With one-shot HSE06 on r²SCAN+rVV10 orbitals and geometries, we obtain for a free-standing (101) slab of tetragonal (P42/nmc) HfO₂ with 6 cation layers (H₂O adsorbed on both surfaces at 2 per 45 Å² each, indexed to lattice parameters 3.6, 3.6 and 5.2 Å) (remark: not checked against measurements; it may have no barrier to the lower form; only metastable) a relative energy ΔE taking the bulk m-phase (P21/c) and isolated H₂O at 0 K as zero of 206.6 meV per cation.
With r²SCAN+rVV10, we obtain for a free-standing Hf₀.₅Zr₀.₅O₂ slab (parent phase: antipolar orthorhombic Pbca, orientation: (011), cation layers: 8) (indices in the a, b, c = 10.0, 5.2, 5.1 Å setting, Hf/Zr alternating plane by plane, after adsorption of 6 H₂O per side per 73 Å² cell) (remark: not checked against measurements) a relative energy ΔE taking the bulk m-phase (P21/c) and isolated H₂O at 0 K as zero of -7.0 meV per cation and an E_rel of the parent crystal (reference: bulk monoclinic P21/c) of 21.6 meV per cation.